According to r2SCAN, PrSmO2Te in P4/nmm (remark: 4f moments left out) has a magnetic moment of 0.00 μB per atom.
At the PBEsol level, Pd2AgH in P-3m1 shows a magnetic moment of 0.00 μB per atom.
At the r2SCAN level, NaLiO in P63/mmc shows a magnetic moment of 0.00 μB per atom.
According to r2SCAN+rVV10, ordered Cs0.5Rb0.5SnBr3 in Amm2 has a magnetic moment of 0.00 μB per atom.
At the HSE06+D3 level, K2(NO2)Cl in Pmc21 shows a magnetic moment of 0.00 μB per atom.
At the r2SCAN level, CsCd4As3 in P4/mmm shows a magnetic moment of 0.00 μB per atom.
At the r2SCAN level, Au3Hg2Bi in R3m shows a magnetic moment of 0.00 μB per atom.
At the r2SCAN level, Li2Th(CN2)3 in P63/mcm shows a magnetic moment of 0.00 μB per atom.
According to r2SCAN+rVV10, Cs2Zr2O5 in C2/m has a magnetic moment of 0.00 μB per atom.
According to r2SCAN, HgZr(AsO4)2 in C2/m has a magnetic moment of 0.00 μB per atom.
According to r2SCAN, Ba2PI in R-3m has a magnetic moment of 0.00 μB per atom.
At the r2SCAN level, MgRh3SiB in P-62m shows a magnetic moment of 0.00 μB per atom.
At the vdW-DF-cx level, Tl3(BH4)Cl2 in P3m1 shows a magnetic moment of 0.00 μB per atom.
According to r2SCAN, Zr6TcAs2 in P-62m has a magnetic moment of 0.00 μB per atom.
At the r2SCAN level, MoReO6 in P4/mmm shows a magnetic moment of 0.00 μB per atom.
According to r2SCAN, NaCaSb in Pnma has a magnetic moment of 0.00 μB per atom.